Q: What does DFT-r2SCAN give for AlB2-type NbB2 (space group P6/mmm)?
A: The compliances at 0 K (S11 + S12) is 1.83 1/TPa, the compliances at 0 K (S13) is -0.79 1/TPa and the compliances at 0 K (S33) is 3.02 1/TPa.

Task: estimate the DFT-r2SCAN result for Eu₅O₁₂Ru₂ (space group C2/m, no. 12).
Answer: vibrational free energy (50 K) 58 meV/atom, vibrational free energy (100 K) 56 meV/atom, vibrational free energy (200 K) 46 meV/atom, vibrational free energy (298 K) 28 meV/atom, vibrational free energy (600 K) -66 meV/atom and vibrational free energy (1000 K) -246 meV/atom